Computed values

An O atom (neighbours Zn at 1.90 Å (which has 4 O), In at 2.15 Å (5 O), In at 2.17 Å (6 O), In at 2.35 Å (6 O)) in amorphous In-Ga-Zn oxide (In:Ga:Zn = 3:1:2) (defect-free, quenched sample 3, 1 eV broadening, energy scale calibrated to ZnO's measured peak) was studied in LAK with a full core hole on r²SCAN geometries (remark: not checked against measurements; a learned potential made the glass), where its O K-edge σ_abs at peak 1 of 2 equals 1.35 Mb and its O K-edge absorption cross section at the 2nd of 2 peaks equals 0.74 Mb.
Within r²SCAN ΔSCF on r²SCAN+rVV10 geometries, a Cl atom (bonded to Si, and to Hf of the surface; Cl-Si 2.32 Å, Cl-surface Hf 2.68 Å) of intact adsorbed Si(nPr)Cl3 on monoclinic HfO2(-111) hydroxylated to 2.3 bridged and 2.3 terminal OH groups/nm² (coverage 0.76 per nm²) (remark: its lab check passed, but had no case like this; at best metastable, as a reacted form is lower) is found to have a Cl 2p3/2 binding energy (referenced to the vacuum level of the adsorbate-free surface, calibrated to one measured line) of 203.91 eV.
Within r²SCAN ΔSCF on r²SCAN+rVV10 geometries, an N atom (in C6H18HfN3; bonded to 2 C and Hf; one of 3 alike) of the adsorbed product of the step O-H* + Hf(NMe2)4 → O-Hf(NMe2)3* + HNMe2 on (10-10)-oriented AlN whose outermost Al atoms each carry one OH and whose outermost N atoms each carry one H (coverage 1.08 per nm²) (remark: its lab check passed, but had no case like this; the surface is metastable, as it has a lower form; the product may have lower forms) is found to have a N 1s binding energy (referenced to the vacuum level of the adsorbate-free surface, calibrated to one measured line) of 401.86 eV, an EB(N 1s) − EB(substrate N 1s) of 0.07 eV, an initial-state contribution to the substrate-referenced nitrogen 1s binding-energy shift of -0.50 eV and a N 1s XPS shift due to final-state effects, measured from the substrate's own peak of 0.57 eV.
Within PBE0-D3(BJ)/SMD//B3LYP-D4 with 12 explicit outer waters, the aqueous half-reaction [MoO2Cl2(H2O)2] + e⁻ ⇌ [MoOCl2(OH)2(H2O)]⁻ (remark: the method's mean absolute error on like measurements is 0.19 V) is found to have an E° vs SHE of 0.37 V.